First-principles data

crystal; symmetry; functional; lightness (L*); a* coordinate in CIELAB color space; CIELAB b* (+ yellow, − blue); chroma in the CIE L*a*b* colour space
Ca₂ScRh₅B₂; P4/mbm, #127; r2SCAN; 76; 3; 8; 8
CaPdPb; Pnma, #62; r2SCAN; 75; 0.00; -3; 3
ordered AgIn₀.₅Ga₀.₅; R3̄m, #166; r2SCAN; 92; 0.00; -1; 1
Pt2RhAl; Cmmm; r2SCAN; 83; 0.00; 3; 3